Simulation summary

Compound  Space group  Theory  Remark  Directionally averaged hole effective mass (harmonic mean) [m_0]
ScCuTi$_2$O$_6$  No. 121  optB88-vdW  doubtful  4.275